| Formula | Space group | System | Theory | Remark | Result |
|---|---|---|---|---|---|
| Hf2TiS6 | P-31m | - | HSEsol | - | calculated energy band gap 1.30 eV |
| Fe5Ga7 | I4mm | lattice parameters set to Fe5Sn7 values | MS-PBEl | - | magnetic moment per atom 1.06 μB/atom |
| SrMgGa4 | P6/mmm | - | PET-OMAD-S (machine-learned potential) | - | bulk modulus B 44 GPa |
| Sn3S2Se4 | P-3m1 | P-3m1 order with 17% unlike pairs | HSEsol | doubtful: it includes the strain energy of another functional's geometry | relative energy taking the P-3m1 atomic ordering with 33% unlike-species pairs as zero -0.143 meV per atom |